Computed values

Within DFT-LDA, the 4-formula-unit SrTiO3 perovskite supercell with 1 Ba substituted for Sr (coherent (001) film in the Pm phase at 0% in-plane strain, pseudocubic axes chosen so that a ≤ b) (remark: not checked against measurements; for one orientation of the dopants; the cell is polar, so this may be a frozen ferroelectric's response; its symmetry isn't settled; omits the quantum motion that keeps real SrTiO3 non-polar; includes local shifts around the defects) is found to have a P_ion (formal charges) of 9.2 μC cm⁻².